With DFT (LDA), we obtain for a sheet of WMoS3Se (space group Cm) (1 layer) an electron effective mass m* of 0.40 m_0.
Calculations on CaMgTe2 (space group P3m1) with AM05 yield an electron effective mass m* of 0.22 m_0.
Calculations on Mo2S3Se (space group Cm) with DFT (LDA) (remark: doubtful) yield an electron effective mass m* of 0.63 m_0.
Calculations on a sheet of 1T-SnSSe (3-layer-thick film) with DFT (LDA) yield an electron effective mass m* of 0.34 m_0.
With DFT-PBE, we obtain for Sc2AlN3 (space group C2/m) (remark: doubtful) an electron effective mass m* of 0.32 m_0.
With DFT-PBEsol, we obtain for monoclinic Cs₂O₆BrCl (space group Cm, No. 8) an electron effective mass m* of 1.01 m_0.
With DFT-PBE, we obtain for tetragonal Cu₂CdTiS₄ (space group I4̄2m, No. 121) an electron effective mass m* of 0.82 m_0.
With vdW-DF-C09, we obtain for trigonal Cs₃Sn₂PbBr₉ (space group P3̄m1, No. 164) an electron effective mass m* of 0.11 m_0.
Calculations on orthorhombic GeSiO₄ (space group C222₁, No. 20) with DFT (r2SCAN) yield an electron effective mass m* of 0.51 m_0.
Calculations on monoclinic NaLi₂Sc₃N₃Cl₃ (space group Cm, No. 8) with revPBE (remark: doubtful) yield an electron effective mass m* of 0.93 m_0.
With DFT-PBE, we obtain for monoclinic Ga₄Al₂P₃Sb₂As (space group Cm, No. 8) an electron effective mass m* of 0.07 m_0.
Calculations on a sheet of BN (space group P-6m2) (2 layers) with DFT (LDA) (remark: doubtful) yield an electron effective mass m* of 0.50 m_0.
With r2SCAN+D4, we obtain for monoclinic Sb₄SeS₃Te₂ (space group Pm, No. 6) an electron effective mass m* of 0.25 m_0.
Calculations on trigonal Mg₂CdZn₃O₆ (space group P31m, No. 157) with WC yield an electron effective mass m* of 0.20 m_0.
With DFT-PBEsol, we obtain for orthorhombic Ga₄AlAs₅ (space group Imm2, No. 44) an electron effective mass m* of 0.04 m_0.
Calculations on TiSnGe4Si2O16 (space group Pmm2) with SCAN yield an electron effective mass m* of 1.31 m_0.